CoNiGeSi (P4mm), +3% biaxial strain in the (100) plane / PBEsol / electronic density of states near the Fermi level (within about 0.2 eV): 0.520 states/eV per atom / Fermi velocity averaged over the Fermi surface: 3.187 10⁵ m/s / strain energy per atom: 8.344 meV per atom / mean biaxial stress (tension positive): 3.487 GPa